First-principles data

Formula, System, Theory, Remark, Result
"Si(111) with a full monolayer of F, one bound to each top Si atom", "surface Si atom (bonded to F and 3 Si, and to N of the adsorbate; 1.3 Å below the adsorbate-free surface's top heavy atom) beside intact adsorbed pyridine, coverage 0.87 per nm²", r2SCAN on r2SCAN+rVV10 geometries, an idealized termination, "ground-state Bader charge of Si 1.36 e; net Bader charge of the core-ionized silicon atom, core-hole charge included 0.22 e"
A-La₂O₃, "(Oᵢ–Si_La) defect complex, charge -1, on the O site with 4 La at 2.37 to 2.45 Å, atom: Si with 4 O at 1.63 to 1.68 Å, part of the defect", r²SCAN, -, ground-state Bader charge of Si 3.16 e
a-SiO₂ (4.1 F/nm²), "surface Si atom (bonded to 4 O, and to N of the adsorbate; 1.2 Å below the adsorbate-free surface's top heavy atom) beside intact adsorbed Hf(NEtMe)4, coverage 0.69 per nm²", r2SCAN on r2SCAN+rVV10 geometries, "one small patch, and a learned potential made the glass; the surface is metastable, as it has a lower form", "ground-state Bader charge of Si 3.21 e; net Bader charge of the core-ionized silicon atom, core-hole charge included 3.25 e"
4H-SiC, "(Be_Si–B_Si) defect complex, 4H polytype, charge -1, on the Si site with 4 C at 1.89 to 1.90 Å", r²SCAN, -, Bader charge of one Si atom 4.4 Å from the defect center 2.72 e
1 ML H(fcc)/Ru(0001), "Si atom (bonded to 2 H and 2 N, and to 3 Ru of the surface) of intact adsorbed SiH2(NEt2)2, coverage 0.63 per nm²", r2SCAN on r2SCAN+rVV10 geometries, "at best metastable, as a reacted form is lower", "ground-state Bader charge of Si 2.50 e; net Bader charge of the core-ionized silicon atom, core-hole charge included 1.69 e; change in adsorbate Bader electron population from the ground state to the core-hole state (overestimates electron transfer) 1.01"
"hydroxylated α-Al2O3(0001), with 15.3 bridging OH per nm²", "Si atom (in a molecule with no bond to the surface; bonded to N and 3 C; one of 2 alike) of intact adsorbed SiMe3(NHSiMe3), coverage 0.73 per nm²", r2SCAN on r2SCAN+rVV10 geometries, -, "ground-state Bader charge of Si 2.88 e; net Bader charge of the core-ionized silicon atom, core-hole charge included 2.15 e; change in adsorbate Bader electron population from the ground state to the core-hole state (overestimates electron transfer) 0.06"
"AlN(0001), with OH on three in four of the top Al atoms and H2O on the rest", "Si atom (bonded to 4 Cl, and to O of the surface) of intact adsorbed SiCl4, coverage 1.00 per nm²", r2SCAN on r2SCAN+rVV10 geometries, "the slab has an unscreened polarization field; the surface is metastable, as it has a lower form; partly dissociated, with a bond stretched by over 18%; a bond of the surface opens", "ground-state Bader charge of Si 2.94 e; net Bader charge of the core-ionized silicon atom, core-hole charge included 2.39 e; change in adsorbate Bader electron population from the ground state to the core-hole state (overestimates electron transfer) 0.28"